Simulation summary

| Formula | System | Method | Remark | Result |
|---|---|---|---|---|
| fluorinated monoclinic HfO2(001), with 7.6 bridging F per nm² | C atom (in C5HF6O2; bonded to O and 2 C; one of 2 alike) of reacted hexafluoroacetylacetone (enol) (split into C5HF6O2 (on Hf) and H (on O)), coverage 0.95 per nm² | HSE06 ΔSCF on r2SCAN+rVV10 geometries | not checked against measurements; one of several forms of this termination; the surface is metastable, as it has a lower form; other products may be lower; less sure, as electrons probably drifted into a level that the hole pulls down | core-level C 1s binding-energy shift (relative to C bonded to O and 2 C in gaseous Hhfac, a mean over 2 such atoms) -1.04 eV |
| dried amorphous SiO2, with strained, exposed Si and 1.4 free OH per nm² | C atom (bonded to 3 H and C; 2.2 Å above the adsorbate-free surface's top heavy atom) of intact adsorbed iPrOH, coverage 0.69 per nm² | HSE06 ΔSCF on r2SCAN+rVV10 geometries | not checked against measurements; one small patch, and a learned potential made the glass; the surface is metastable, as it has a lower form; at best metastable, as a reacted form is lower | C 1s chemical shift with respect to C bonded to 3 H and C in isopropyl alcohol vapor, averaged over 2 atoms 1.35 eV |
| hydroxylated α-Al2O3(0001), with 15.3 bridging OH per nm² | C atom (in a molecule with no bond to the surface; bonded to 3 H and C; one of 2 alike) of intact adsorbed iPrOH, coverage 0.73 per nm² | HSE06 ΔSCF on r2SCAN+rVV10 geometries | not checked against measurements | C 1s chemical shift with respect to C bonded to 3 H and C in isopropyl alcohol vapor, averaged over 2 atoms -1.03 eV |